DFT results

* NiCuSn (Imma), at 4.5 GPa: HISS calculated band gap E_g 0.0 eV
* PbCu2SiTe4 (I222): PET-OMat-S (machine-learned potential) (remark: without LO-TO splitting) maximum zone-center phonon frequency (no LO-TO splitting) 336 1/cm
* Cd2SnSe3S (Cm), Cm site ordering, fraction of unlike pairs = 67%: HSE06 V/N 30 Å³ per atom
* Gd3Fe5O12 (Ia-3d): r2SCAN compression modulus 164 GPa
* Ta3VNi2 (Fmm2): r2SCAN D_calc 13.31 g/cm^3, average nearest-neighbor distance ⟨d_NN⟩ 2.518 Å, unit-cell parameter a 4.778 Å, lattice parameter b 8.644 Å, c-axis length 8.596 Å, mean bond length between the Ni site and its 10 nearest neighbours 2.548 Å
* IrCo3Ni (Imm2), (010) biaxial strain, ε = -2%: SOGGA density of electronic states g(E) within roughly 0.4 eV on either side of the Fermi level 1.304 states/eV per atom, largest local magnetic moment (spin contribution) 1.622 μB
* PuAl3 (R-3m), under uniaxial strain of +3.6% in the [11-20] direction: r2SCAN (remark: not the ground state) density of electronic states g(E) within roughly 0.4 eV on either side of the Fermi level 0.868 states/eV per atom, spin polarisation in the vicinity of the Fermi level 53.99 %, largest local magnetic moment (spin contribution) 5.025 μB
* LaPt4CuGa2 (C2/m): r2SCAN V/N 17 Å³ per atom